| Crystal | Space group | Case | Method | Result |
|---|---|---|---|---|
| chalcopyrite magnesium silicon nitride | I4̄2d | ε_[001] = +1%, uniaxial | DFT-PBEsol | directionally averaged hole effective mass (harmonic mean) 1.446 mₑ; strain energy E_s 0.255 meV per atom; uniaxial normal stress (compression negative) 0.789 GPa |
| intermetallic RuRhAl₂ | P4/mmm | at p = 12 GPa | DFT-PBEsol | average DOS within approximately ±0.2 eV of the Fermi level 0.383 states/eV per atom; mean Fermi velocity ⟨v_F⟩ 5.783 10⁵ m/s |
| intermetallic Mn₂CoNi | Pmmm | at p = 12 GPa | DFT-r2SCAN | average DOS within approximately ±0.4 eV of the Fermi level 0.871 states/eV per atom; spin polarisation in the vicinity of the Fermi level -42.32 %; largest atomic spin magnetic moment 3.208 μ_B |
| ordered Si₀.₅Sn₀.₅ | P3m1 | - | DFT-PBE | atomic volume 27.9 Å^3/atom |
| ZnPbO2 | P4mm | -2% uniaxial strain along [100] | rev-vdW-DF2 | strain energy E_s 0.148 meV per atom; uniaxial normal stress (compression negative) -0.164 GPa |
| strontium titanium niobium oxide (Sr₂TiNbO₆) | P4/mmm | under biaxial strain of +2.4% in the (100) plane, other dimensions fixed | DFT-PBEsol | average DOS within approximately ±0.2 eV of the Fermi level 0.224 states/eV per atom; strain energy E_s 17.83 meV per atom; mean in-plane stress σ_∥ (positive = tensile) 9.244 GPa |
| gadolinium ruthenium silicide (GdRu₂Si₂) | I4/mmm | - | DFT-PBEsol | atomic volume 16.4 Å^3/atom |
| scandium lutetium titanium oxide (ScLuTi₂O₆) | P3̄m1 | +1.6% isotropic strain within the (101̄0) plane | vdW-DF-C09 | average DOS within approximately ±0.2 eV of the Fermi level 0.462 states/eV per atom; spin polarisation in the vicinity of the Fermi level 52.68 %; largest atomic spin magnetic moment 0.455 μ_B |